With r2SCAN+SOC, we obtain for HfPo (P6_3/mmc, hexagonal) (remark: doubtful) a mean Fermi velocity of 3.467 10⁵ m/s.
With OFR2, we obtain for In3Te (P4/mmm, tetragonal) a mean Fermi velocity of 8.984 10⁵ m/s.
With HSE12, we obtain for CaSr2 (I4/mmm, tetragonal) (remark: doubtful) a mean Fermi velocity of 4.622 10⁵ m/s.
Calculations on AlMo (Fd-3m, cubic) with LDA (remark: doubtful) yield a mean Fermi velocity of 4.477 10⁵ m/s.
Calculations on V2WRh (P4/mmm) with LDA (remark: doubtful) yield a mean Fermi velocity of 2.601 10⁵ m/s.
With BLYP, we obtain for ZrPo (P6_3/mmc, hexagonal) (remark: doubtful) a mean Fermi velocity of 3.178 10⁵ m/s.
Calculations on SnAuMg2 (P4/mmm, tetragonal) with r2SCAN+rVV10 yield a mean Fermi velocity of 11.27 10⁵ m/s.
With MGGAC, we obtain for GaRhSr2 (R3m, rhombohedral) (remark: doubtful) a mean Fermi velocity of 4.071 10⁵ m/s.
Calculations on delafossite CoPdO2 with GGA-PBEsol (remark: doubtful) yield a mean Fermi velocity of 5.071 10⁵ m/s.
Calculations on Nb2C (P-3m1) with r²SCAN (remark: doubtful) yield a mean Fermi velocity of 3.140 10⁵ m/s.
With r²SCAN, we obtain for IrCr (P4/mmm, tetragonal) a mean Fermi velocity of 4.611 10⁵ m/s.
Calculations on Al2RhTa (P4/mmm, tetragonal) with HSEsol (remark: doubtful) yield a mean Fermi velocity of 6.307 10⁵ m/s.
With WC, we obtain for CuAu3 (Pm-3m, cubic) a mean Fermi velocity of 9.290 10⁵ m/s.
With r²SCAN, we obtain for SnAg2 (I4/mmm, tetragonal) (remark: doubtful) a mean Fermi velocity of 9.922 10⁵ m/s.
With HSE12s+SOC, we obtain for InPd2Sr (R-3m, rhombohedral) (remark: doubtful) a mean Fermi velocity of 8.049 10⁵ m/s.
Calculations on CaSrBa2 (F-43m, cubic) with GGA-PBEsol (remark: doubtful) yield a mean Fermi velocity of 2.055 10⁵ m/s.
Calculations on Sn3Te (P4/mmm, tetragonal) with GGA-PBEsol (remark: doubtful) yield a mean Fermi velocity of 8.026 10⁵ m/s.
With WC, we obtain for gamma-ZrH (remark: doubtful) a mean Fermi velocity of 3.126 10⁵ m/s.
Calculations on L12 Pd3Mn (Pm-3m, cubic) with MVS (remark: doubtful) yield a mean Fermi velocity of 3.645 10⁵ m/s.
With LDA, we obtain for Cu3Ag (P4/mmm, tetragonal) (remark: doubtful) a mean Fermi velocity of 9.163 10⁵ m/s.
With mBEEF, we obtain for Zn3Al (P4/mmm) (remark: doubtful) a mean Fermi velocity of 12.16 10⁵ m/s.
With r²SCAN, we obtain for AuZr3 (P4/mmm, tetragonal) (remark: doubtful) a mean Fermi velocity of 2.912 10⁵ m/s.
Calculations on BiSnAu (F-43m, cubic) with r²SCAN yield a mean Fermi velocity of 7.416 10⁵ m/s.
With GGA-PBEsol, we obtain for Co2VNb (P4/mmm, tetragonal) a mean Fermi velocity of 2.295 10⁵ m/s, a spin polarisation near the Fermi level of 23.11 % and a largest spin moment on one atom of 0.334 μB.